| compound | space group | method | result |
|---|---|---|---|
| ordered Hg₀.₂₅Cd₀.₇₅Br₂ | R3̄m | r²SCAN+rVV10 | ⟨V_Bader⟩(Hg) 20.7 Å^3; ⟨V_Bader⟩(Cd) 16.9 Å^3; ⟨V_Bader⟩(Br) 34.4 Å^3 |
| Ni₂Ta₁₁Se₈ | Pnnm | DFT (r2SCAN) | ⟨V_Bader⟩(Ni) 14.5 Å^3; ⟨V_Bader⟩(Ta) 15.3 Å^3; ⟨V_Bader⟩(Se) 25.9 Å^3 |
| Ca₂MnNpO₆ | R3̄ | r²SCAN+U | ⟨V_Bader⟩(Ca) 12.4 Å^3; ⟨V_Bader⟩(Mn) 9.0 Å^3; ⟨V_Bader⟩(Np) 14.1 Å^3; ⟨V_Bader⟩(O) 14.1 Å^3 |
| RbPbCuCl4 | P21/m | r²SCAN+rVV10 | ⟨V_Bader⟩(Rb) 27.6 Å^3; ⟨V_Bader⟩(Pb) 23.1 Å^3; ⟨V_Bader⟩(Cu) 13.4 Å^3; ⟨V_Bader⟩(Cl) 29.5 Å^3 |
| Sc₁₀Ge₃Sb₃ | P6̄2m | DFT (r2SCAN) | ⟨V_Bader⟩(Sc) 13.9 Å^3; ⟨V_Bader⟩(Ge) 32.5 Å^3; ⟨V_Bader⟩(Sb) 35.7 Å^3 |
| CdBeBr₄ | P4̄2c | r²SCAN+rVV10 | ⟨V_Bader⟩(Cd) 20.9 Å^3; ⟨V_Bader⟩(Be) 2.1 Å^3; ⟨V_Bader⟩(Br) 38.2 Å^3 |
| Rb₃Na₄Au₄ | Immm | DFT (r2SCAN) | ⟨V_Bader⟩(Rb) 30.1 Å^3; ⟨V_Bader⟩(Na) 12.0 Å^3; ⟨V_Bader⟩(Au) 51.8 Å^3 |
| LaCo3SiB | P6/mmm | DFT (r2SCAN) | ⟨V_Bader⟩(La) 18.3 Å^3; ⟨V_Bader⟩(Co) 12.1 Å^3; ⟨V_Bader⟩(Si) 13.2 Å^3; ⟨V_Bader⟩(B) 8.3 Å^3 |
| La₆GeSe₂S₃ | C2/m | r²SCAN+rVV10 | ⟨V_Bader⟩(La) 23.1 Å^3; ⟨V_Bader⟩(Ge) 34.7 Å^3; ⟨V_Bader⟩(Se) 32.7 Å^3; ⟨V_Bader⟩(S) 28.9 Å^3 |
| Cs3Ga3V4O16 | P-1 | DFT (r2SCAN) | ⟨V_Bader⟩(Cs) 35.0 Å^3; ⟨V_Bader⟩(Ga) 7.1 Å^3; ⟨V_Bader⟩(V) 7.7 Å^3; ⟨V_Bader⟩(O) 16.3 Å^3 |
| Cs₂Al₂Sb₂O₇ | P3̄m1 | DFT (r2SCAN) | ⟨V_Bader⟩(Cs) 33.4 Å^3; ⟨V_Bader⟩(Al) 3.6 Å^3; ⟨V_Bader⟩(Sb) 26.0 Å^3; ⟨V_Bader⟩(O) 17.9 Å^3 |
| MgPd₂Zn₂ | C2/m | DFT (r2SCAN) | ⟨V_Bader⟩(Mg) 5.3 Å^3; ⟨V_Bader⟩(Pd) 20.2 Å^3; ⟨V_Bader⟩(Zn) 14.0 Å^3 |